Task: estimate the MACE-MPA-0 (machine-learned potential) result for IrNi2Cu in Cmcm.
Answer: ΔE vs. Pmmm order -19.92 meV per atom

Task: estimate the RPBE result for CsGeI2Br in Fmmm (remark: doubtful: it includes the strain energy of another functional's geometry).
Answer: ΔE vs. Pmmm order 7.691 meV per atom